We ran vdW-DF3-opt2 on orthorhombic FeB31N32 (space group Imm2) and found that its crystallographic density D_x is 2.42 g/cm^3 and its energy above the convex hull of competing phases is 94 meV atom⁻¹.

We ran r²SCAN+rVV10 on LiSn3 (space group Pm-3m) and found that its crystallographic density D_x is 6.23 g/cm^3, its energy above the convex hull of competing phases is 86 meV atom⁻¹, its cohesive energy is 3.09 eV per atom and its density of states at the Fermi level is 0.48 per eV per atom.

When triclinic Be8RhMg6LiSi16P32 (space group P1) is calculated with r2SCAN meta-GGA, the crystallographic density D_x is 2.48 g/cm^3 and the cohesive energy is 4.01 eV per atom.

When Sm2Cu2Cd (space group P4/mbm) is calculated with r²SCAN+rVV10, the crystallographic density D_x is 8.34 g/cm^3, the energy above the convex hull of competing phases is -3 meV atom⁻¹ and the density of states at the Fermi level is 0.82 per eV per atom.

When tetragonal V2Co2RaO8 (space group I4_1/acd) is calculated with r²SCAN+U, the crystallographic density D_x is 5.72 g/cm^3 and the energy above the convex hull of competing phases is -17 meV atom⁻¹.

When orthorhombic Cu3BiO6 (space group Cmmm) is calculated with r2SCAN meta-GGA, the crystallographic density D_x is 7.36 g/cm^3, the energy above the convex hull of competing phases is 95 meV atom⁻¹, the cohesive energy is 3.82 eV per atom and the density of states at the Fermi level is 0.24 per eV per atom.

As measured, Zn3N2 (cubic D5_3 type, Ia-3) has a density of 6.22 g/cm³. When Zn3N2 (space group Ia-3) (no spin) is calculated with r2SCAN meta-GGA, the crystallographic density D_x is 6.47 g/cm^3 and the cohesive energy is 2.81 eV per atom.

When tetragonal V5Si4 (space group P4_12_12) is calculated with DFT (PBEsol), the crystallographic density D_x is 5.23 g/cm^3, the energy above the convex hull of competing phases is 95 meV atom⁻¹ and the density of states at the Fermi level is 0.93 per eV per atom.

When hexagonal SrAs2O6 (space group P6_3/mcm) is calculated with r2SCAN meta-GGA, the crystallographic density D_x is 4.94 g/cm^3, the energy above the convex hull of competing phases is -94 meV atom⁻¹ and the cohesive energy is 4.67 eV per atom.

When ScSi3 (space group Cmcm) is calculated with r2SCAN meta-GGA, the crystallographic density D_x is 3.22 g/cm^3, the energy above the convex hull of competing phases is 113 meV atom⁻¹, the cohesive energy is 4.83 eV per atom and the density of states at the Fermi level is 0.30 per eV per atom.

Measurements on MgO (Fm-3m) find a density of 3.5 g/cm³ (pore-free). Measurements on MgO (phase not stated) find a cohesive energy of 5.2 eV per atom (atomization enthalpy at 298 K, from measured heats, thermochemical cycle). We ran r2SCAN meta-GGA on B3 MgO and found that its crystallographic density D_x is 2.82 g/cm^3, its energy above the convex hull of competing phases is 151 meV atom⁻¹ and its cohesive energy is 5.10 eV per atom.

We ran r2SCAN meta-GGA on Zr2TiSiO8 (space group P2) and found that its crystallographic density D_x is 5.02 g/cm^3, its energy above the convex hull of competing phases is 193 meV atom⁻¹ and its cohesive energy is 6.91 eV per atom.

We ran r²SCANh on triclinic LiSr3Zr4As8O32 (space group P1) and found that its crystallographic density D_x is 4.00 g/cm^3 and its energy above the convex hull of competing phases is 55 meV atom⁻¹.

When monoclinic ZnLi2GeO4 (space group Pc) is calculated with r2SCAN meta-GGA, the crystallographic density D_x is 4.16 g/cm^3, the energy above the convex hull of competing phases is -35 meV atom⁻¹ and the cohesive energy is 4.53 eV per atom.

In experiments on P2O5 (Pnma), the density is 2.89 g/cm³ (O′ (orthorhombic)). In experiments on P4O10 (amorphous), the cohesive energy is 1626.8 kcal/mol (atomization enthalpy at 298 K, thermochemical enthalpies). We ran r²SCAN+rVV10 on O'-form P2O5 and found that its crystallographic density D_x is 2.98 g/cm^3, its energy above the convex hull of competing phases is -256 meV atom⁻¹ and its cohesive energy is 5.21 eV per atom.

When SrInP (space group Pnma) is calculated with r²SCAN+rVV10, the crystallographic density D_x is 4.72 g/cm^3, the energy above the convex hull of competing phases is 164 meV atom⁻¹ and the cohesive energy is 3.48 eV per atom.

When Cu2ZnSnSe2S2 (space group Fmm2) is calculated with r²SCAN+rVV10, the crystallographic density D_x is 5.24 g/cm^3, the energy above the convex hull of competing phases is 23 meV atom⁻¹ and the cohesive energy is 3.61 eV per atom.

When triclinic CuRbTe3 (space group P-1) is calculated with r²SCAN+rVV10, the crystallographic density D_x is 5.44 g/cm^3, the energy above the convex hull of competing phases is 49 meV atom⁻¹ and the cohesive energy is 2.92 eV per atom.

We ran r²SCANh on monoclinic W8Sn7PdO32 (space group C2) and found that its crystallographic density D_x is 7.41 g/cm^3 and its energy above the convex hull of competing phases is 91 meV atom⁻¹.

We ran r²SCAN+U on monoclinic MnCeRb2O4 (space group P2/m) and found that its crystallographic density D_x is 5.38 g/cm^3 and its energy above the convex hull of competing phases is 56 meV atom⁻¹.

When tetragonal Nb16H (space group P-4m2) (non-spin-polarized) is calculated with r2SCAN meta-GGA, the crystallographic density D_x is 8.47 g/cm^3, the cohesive energy is 6.22 eV per atom and the density of states at the Fermi level is 1.264 per eV per atom.

When monoclinic Ti16Na7O32 (space group Pm) is calculated with r2SCAN meta-GGA, the crystallographic density D_x is 4.11 g/cm^3, the energy above the convex hull of competing phases is 5 meV atom⁻¹, the cohesive energy is 6.21 eV per atom and the density of states at the Fermi level is 0.14 per eV per atom.

We ran r2SCAN meta-GGA on monoclinic Cu2RuSc8 (space group C2/m) and found that its crystallographic density D_x is 4.39 g/cm^3, its energy above the convex hull of competing phases is -10 meV atom⁻¹, its cohesive energy is 4.47 eV per atom and its density of states at the Fermi level is 0.43 per eV per atom.

When LiNiSnO4 (space group Imma) is calculated with r²SCAN+U, the crystallographic density D_x is 5.36 g/cm^3 and the energy above the convex hull of competing phases is 40 meV atom⁻¹.

When monoclinic AlCdCuTe3 (space group Cm) is calculated with r2SCAN meta-GGA, the crystallographic density D_x is 5.44 g/cm^3, the energy above the convex hull of competing phases is 17 meV atom⁻¹ and the cohesive energy is 3.02 eV per atom.

When orthorhombic Bi2Tl4Cs (space group Cmmm) is calculated with r²SCAN+rVV10, the crystallographic density D_x is 8.98 g/cm^3, the energy above the convex hull of competing phases is 38 meV atom⁻¹, the cohesive energy is 2.34 eV per atom and the density of states at the Fermi level is 0.41 per eV per atom.

We ran r²SCAN+rVV10 on monoclinic BiBa2SbO6 (non-spin-polarized) and found that its crystallographic density D_x is 7.49 g/cm^3 and its cohesive energy is 5.00 eV per atom.

We ran r2SCAN meta-GGA on Ta3O8 (space group Pmma) and found that its crystallographic density D_x is 7.54 g/cm^3, its energy above the convex hull of competing phases is 91 meV atom⁻¹, its cohesive energy is 7.10 eV per atom and its density of states at the Fermi level is 0.24 per eV per atom.

Experiment gives OsGe2 (C2/m) a density of 11.1 g/cm³ (monoclinic, pycnometric). When monoclinic OsGe2 (space group C2/m) is calculated with r2SCAN meta-GGA, the crystallographic density D_x is 11.83 g/cm^3, the energy above the convex hull of competing phases is -11 meV atom⁻¹, the cohesive energy is 5.35 eV per atom and the density of states at the Fermi level is 0.09 per eV per atom.

We ran r2SCAN meta-GGA on orthorhombic PdNa3As3 (space group Pnma) and found that its crystallographic density D_x is 4.13 g/cm^3, its energy above the convex hull of competing phases is 119 meV atom⁻¹, its cohesive energy is 2.71 eV per atom and its density of states at the Fermi level is 0.04 per eV per atom.

As measured, Mo3Ge (Pm-3n) has a density of 9.7 g/cm³ (cubic). We ran r2SCAN meta-GGA on A15 Mo3Ge and found that its crystallographic density D_x is 9.96 g/cm^3, its energy above the convex hull of competing phases is -85 meV atom⁻¹, its cohesive energy is 5.35 eV per atom and its density of states at the Fermi level is 0.46 per eV per atom.

Measurements on Sr (Fm-3m) find a density of 2.582 g/cm³ (293 K) and a cohesive energy of 39 kcal/mol, or 1.69 eV per atom (heat of sublimation). We ran r²SCAN+rVV10 on cubic Sr (space group Fm-3m) (non-spin-polarized) and found that its crystallographic density D_x is 2.61 g/cm^3, its cohesive energy is 1.94 eV per atom and its density of states at the Fermi level is 1.52 per eV per atom.